First-principles data

r²SCAN+rVV10 predicts that the reaction Ge-Ge + HCl → Ge-Cl + H-Ge of one molecule with one Ge-Ge bond in GeSe in the amorphous state (at one 2.52 Å bond picked as typical, with the attacked Ge bonded to 4 Ge, and the leaving Ge to 2 Se and 2 Ge at angles of 85°, 114° and 120° to the bond, before the molecule comes) (remark: a learned potential made the glass) has a Bader charge of the attacked Ge of 0.08 e and a Bader charge of the leaving Ge of 0.54 e.

r²SCAN+rVV10 gives the reaction Ge-Se + HBr → Ge-Br + H-Se of one molecule with one Ge-Se bond in GeSe2 in the amorphous state (product of attack at the Ge of one GeSe3 unit, on a typical 2.65 Å bond whose leaving Se was shared by 3 Ge at 97° and 105° to it) (remark: a learned potential made the glass; the attacked bond doesn't fully break) a Bader charge of the attacked Ge of 0.77 e, a Bader charge of the leaving Se of -0.20 e, a Bader charge of the molecule's Br of -0.54 e and a Bader charge of the transferred H of -0.01 e.